First-principles data

When N<sub>O</sub> in Ta<sub>2</sub>BaKO<sub>6</sub> [I4/mmm] (1/18 substitution) is calculated with MACE-MPA-0 (machine-learned potential), the energy of substitution is 2.74 eV.

When a (001)-oriented Sn<sub>6</sub>Rh<sub>4</sub>La surface [I-42m] (film thickness 14.4 Å) is calculated with HSE06, the electron work function is 4.69 eV.

When Ru<sub>Co</sub> in L21 AlFeCo<sub>2</sub> (with 12.5% ruthenium) is calculated with PBEsol+DMFT, the maximum PM-phase persistent d-shell moment is 2.567 Bohr magnetons and the largest instantaneous d-shell moment m<sub>inst</sub> is 2.783 Bohr magnetons.

When Si substituting for Al (13-fold site) in Ti6Pt7Al16 [Fm-3m] (1 in 16) is calculated with HISS, the density of states within about 0.4 eV of the Fermi energy is 0.202 states/eV per atom.

When SnInRh<sub>2</sub> [I4/mmm] is calculated with r²SCAN, the formation energy per atom is -0.41 eV atom⁻¹.

We ran SCAN+rVV10 on neutral V<sub>Pt</sub> in PtLaGe<sub>2</sub> [P2<sub>1</sub>/m] (calculated in a cell of 32 atoms) and found that its density of states within about 0.4 eV of the Fermi energy is 0.395 states/eV per atom.

When ZnCd<sub>2</sub>S<sub>2</sub>Te [Cm] is calculated with r²SCAN, the CBM effective mass is 0.13 mₑ.

When AlIrRuMo<sub>5</sub> [Pmm2] is calculated with GGA-PBEsol, the density of states within about 0.4 eV of the Fermi energy is 0.620 states/eV per atom.